The band of the O-H stretch of weakly hydrogen-bonded OH bonded to Si (2 modes per cell) at the reacting site before the step O-HfCl3* + HCOOH → O-HfCl2(O2CH)* + HCl (earlier: HfCl4 binds at O-H and loses Cl as HCl) on alpha-cristobalite SiO2 (101) surface carrying 4.9 × 10¹⁴ single silanols/cm² (1.6 nm² supercell) was studied in r²SCAN+rVV10 (remark: not checked against measurements), where its infrared intensity (per cell, field normal to the surface) equals 82 km/mol.

The band of the antisymmetric Ge-H stretch of GeH2 bonded to Ge (one mode per cell) at the reacting site after the step Ge2H6(g) → Ge2H5* + H* (at neighbouring atoms of two dimers in one row (bare Si and bare Ge)) on pristine Si(001)(2×1) (2.4 nm² supercell) was studied in r²SCAN+rVV10 (remark: not checked against measurements; the product may have lower forms), where its infrared intensity (per cell, field normal to the surface) equals 0.4 km/mol.